Computed values

LDA predicts that Ti2Cl3Br3 [Amm2] (-1.5% biaxial strain in the (010) plane) (remark: doubtful: the gap is so narrow that the bands may be crossed or inverted) has a calculated lowest direct bandgap of 0.047 eV. GW (G₀W₀@r2SCAN) predicts that RbNCO [R3m] (using the KNCO cell parameters) has a calculated lowest direct bandgap of 7.982 eV. r²SCAN predicts that BaMg2Si2O7 [C2/c] (biaxially strained by +4.5% in the (001) plane, cell otherwise fixed) has a calculated lowest direct bandgap of 4.923 eV. HSE06 predicts that LiH2OCl [Pmma] has a calculated lowest direct bandgap of 6.900 eV. HSE06 predicts that Cs2Rb2AgAuP2 [C2] ([010]–[100] shear strain: +2.4%) has a calculated lowest direct bandgap of 1.625 eV, a hole conductivity effective mass (directional harmonic mean) of 1.579 m_0, an energy difference ΔE with respect to the unstrained lattice of 0.500 meV atom⁻¹ and a shearing stress of 0.085 GPa. LDA+SOC gives ordered W0.75Mo0.25Se2 [P-6m2] a calculated lowest direct bandgap of 1.027 eV. r²SCAN predicts that Pb2Ti4O9F2 [C2/m] ((010) biaxial strain, ε = -2%) has a calculated lowest direct bandgap of 3.021 eV. HSE06+D3(BJ) gives ordered Bi2S0.5Te2.5 [Cm] ([010]–[001] shear strain: +1.5%) a calculated lowest direct bandgap of 0.879 eV.